{"formula": "RuCoCuAl", "sg": "P4mm", "xc": "PET-OMat-S (machine-learned potential)", "volume [Å^3/atom]": 12.4}
{"formula": "OsAl2", "sg": "Pnma", "xc": "HSE12", "volume [Å^3/atom]": 13.8}
{"formula": "TlInSn2Bi2", "sg": "Pm", "case": "1 + 1 superlattice", "xc": "DFT-PBEsol", "volume [Å^3/atom]": 28.3}
{"formula": "CaCu2Sn2", "sg": "C2/m", "xc": "DFT-PBEsol", "volume [Å^3/atom]": 20.7}